Crystal; Symmetry; Functional; Result
HfNbAs; Pnma; r²SCAN; bulk modulus B0 172 GPa
Ni2CuZn; P4/mmm, tetragonal; r²SCAN; "imaginary part of the interband dielectric function at 3 eV 11; imaginary part of the interband dielectric function at 5 eV 6.0"
AgUF6; R-3, rhombohedral; HSE; computed minimum direct band gap 3.80 eV
Sr11(CN2)2N6; P4_2/mnm, tetragonal; r2SCAN shifted to the HSE06 gap; "no(589 nm) 2.76; refractive index for 589 nm light polarised parallel to the c-axis 2.48"
K2Cu2MgSe4; C2/m, monoclinic; r²SCAN; "nearest-neighbour Cu–Se distance 2.40 Å; nearest-neighbour Mg–Se distance 2.69 Å; nearest-neighbour K–Se distance 3.33 Å"
Y4PtAsS2; P2/m, monoclinic; r²SCAN; D(EF) 0.49 per eV per atom
ScRh8; I4/mmm, tetragonal; r²SCAN; "L* 88; CIELAB a* 1; CIE b* 2; C* value in CIELAB color space 3"
KCuZrTe2S; Cmcm, orthorhombic; r2SCAN+rVV10; "nearest-neighbour Cu–S distance 2.33 Å; nearest-neighbour Cu–Te distance 2.58 Å; nearest-neighbour Zr–S distance 2.66 Å; nearest-neighbour K–S distance 3.29 Å"
Th2Mn2Ge2C; C2/m, monoclinic; r²SCAN; "plasma frequency 1.51 eV; √⟨v_F²⟩ 2.13 ×10⁵ m/s; bulk resistivity × electron mean free path 49.2 ×10⁻¹⁶ Ω m²; minimum plasma frequency 1.33 eV; maximum plasma frequency 1.70 eV; electrical resistivity times electron mean free path (ρ·λ) for transport along the best axis 39.4 ×10⁻¹⁶ Ω m²"
C12H30CdI10N6O6; P-1, triclinic; r2SCAN+rVV10; "occupation n_2p per C atom 2.5; occupied C 2p band center relative to the valence band maximum -5.72 eV; occupation n_2p per O atom 4.8; occupied O 2p band center relative to the valence band maximum -4.23 eV; occupation n_5p per I atom 5.1; occupied I 5p band center relative to the valence band maximum -1.55 eV"
Ba2LuAlSe5; P-1, triclinic; r2SCAN+rVV10; "occupation n_4p per Se atom 5.0; occupied Se 4p band center relative to the valence band maximum -1.74 eV"
Ni2Ga; P-3m1, trigonal; r²SCAN; "L* 79; CIELAB a* 1; CIE b* 10; C* value in CIELAB color space 10"